* Q³ α-cristobalite SiO2(101) surface (4.9 SiOH nm⁻²), band of the O-H stretch of OH bonded to Hf and Si (one mode per cell) at the reacting site before the step O-HfCl(OH)2* + H2O → O-Hf(OH)3* + HCl (earlier: HfCl4 binds at O-H and loses Cl as HCl, then H2O replaces the grafted group's Cl with OH, releasing HCl (twice)), 1.6 nm² supercell: PBEsol (remark: not checked against measurements; rough, from few k-points) in-plane infrared intensity Ix + Iy per cell 180 km/mol